With GGA-PBEsol, we obtain for the band of the O-C stretch of CH bonded to two C and O (mixed with the rock of CH3 bonded to C; the higher in wavenumber of 2 such; one mode per cell) at the reacting site after the step O-SiMe3* + [AlMe2(OiPr)]2 → O-Al2Me3(OiPr)2* + SiMe4 (earlier: SiMe3(NMe2) binds at O-H and loses NMe2 as HNMe2) on α-cristobalite SiO2(101) surface with 4.9 single silanol groups per nm² (1.6 nm² supercell) (remark: not checked against measurements; the product may have lower forms; rough, from few k-points) an IIR per cell (in-plane, x + y) of 1.0 km/mol.
With rev-vdW-DF2, we obtain for the band of the rock of CH2 bonded to C and N (mixed with the rock of CH3 bonded to C; the higher in wavenumber of 2 such; one mode per cell) at the reacting site before the step O-H* + O-SiH2(NEt2)* → (O)2SiH2* + HNEt2 (earlier: SiH2(NEt2)2 binds at O-H and loses NEt2 as HNEt2) on amorphous InGaZnO4 with 6.9 OH per nm² (1.2 nm² cell) (remark: not checked against measurements; one small patch, and a learned potential made the glass) an IIR per cell (E ⊥ surface) of 1.9 km/mol.
With GGA-PBEsol, we obtain for the band of the umbrella of CH3 bonded to C (mixed with the wag of CH2 bonded to C and N; 7 modes per cell) at the reacting site after the step Si-H* + Hf(NEt2)4 → Si-Hf(NEt2)3* + HNEt2 on H-terminated Si(100)-(2×1) (one H per dimer atom) (1.2 nm² supercell) (remark: not checked against measurements; the product may have lower forms; rough, from few k-points) an IIR per cell (in-plane, x + y) of 160 km/mol.
With GGA-PBEsol, we obtain for the band of the bend of OH bonded to two La (mixed with the bend of OH bonded to three La; the 3rd highest in wavenumber of 3 such; one mode per cell) at the reacting site before the step O-H* + HfCl4 → O-HfCl3* + HCl on hydroxyl-terminated hexagonal La2O3(0001) with a surface OH density of 10.0 nm⁻² (1.2 nm² supercell) (remark: not checked against measurements; one of several forms of this termination; rough, from few k-points) an IIR per cell (in-plane, x + y) of 23 km/mol.
Calculations on the band of the Hf-N stretch of NH2 bonded to Hf (the higher in wavenumber of 2 such; one mode per cell) at the reacting site after the step N-HfCl2(NH2)* + NH3 → N-HfCl(NH2)2* + HCl (earlier: HfCl4 binds at N-H and loses Cl as HCl, then NH3 replaces the grafted group's Cl with NH2, releasing HCl) on (0001) face of beta-Si3N4 carrying 6.0 NH2 sites and 6.0 NH sites per nm² (1.5 nm² supercell) with rev-vdW-DF2 (remark: not checked against measurements; the product may have lower forms; less sure, as it couples to atoms that were held) yield an IIR per cell (E ⊥ surface) of 9.6 km/mol.
Calculations on the band of the antisymmetric N-C stretch of CH3 bonded to N (mixed with the rock of CH3 bonded to N; the lower in wavenumber of 2 such; one mode per cell) at the reacting site before the step SiMe3* → SiMe2* + Me* (earlier: SiMe3(NMe2) dissociates at its bond to NMe2) on pristine Ir(111) slab (1.0 nm² supercell) with GGA-PBEsol (remark: not checked against measurements) yield an IIR per cell (E ⊥ surface) of 0.0 km/mol.
Calculations on the band of the S-H stretch of weakly hydrogen-bonded SH bonded to three Zn (one mode per cell) at the reacting site after the step S-H* + HfCl4 → S-HfCl3* + HCl on zinc-blende ZnS(110) slab bearing two intact H2S, one SH and one H for every three surface Zn atoms (1.2 nm² supercell) with GGA-PBEsol (remark: not checked against measurements; the product may have lower forms) yield an IIR per cell (E ⊥ surface) of 23 km/mol.
With GGA-PBEsol, we obtain for the band of the Mo-O stretch of O bonded to Mo and two Ti (one mode per cell) at the reacting site after the step MoO2Cl2 → MoO2Cl* + Cl* on bare anatase TiO2(101) (1.2 nm² supercell) (remark: not checked against measurements; the product may have lower forms; rough, from few k-points) an IIR per cell (in-plane, x + y) of 520 km/mol.